DFT results

Formula  Case  Functional  Remark  Infrared band strength per cell for out-of-plane polarisation [km/mol]
low-cristobalite SiO₂(101) (single-silanol coverage: 4.9 nm⁻²)  band of the rock of CH3 bonded to Si (mixed with the antisymmetric Si-C stretch of CH3 bonded to Si; the 2nd highest in wavenumber of 3 such; 2 modes per cell) at the reacting site after the step O-H* + SiMe3(NMe2) → O-SiMe3* + HNMe2, computational cell 1.6 nm² in area  PBEsol  not checked against measurements; the product may have lower forms  1.2